DFT results

* clean Mo(110) surface, surface Mo atom (bonded to 10 Mo, and to O of the adsorbate; 0.1 Å above the adsorbate-free surface's top heavy atom; one of 2 alike) beside intact adsorbed tricarbonyl(2,3-dimethylbutadiene)ruthenium, coverage 0.89 per nm²: r2SCAN+rVV10 (remark: at best metastable, as a reacted form is lower) minimum Mo–Mo bond length 2.66 Å, largest bond length d(Mo–Mo) 3.23 Å, Mo–O bond length to the adsorbate 2.29 Å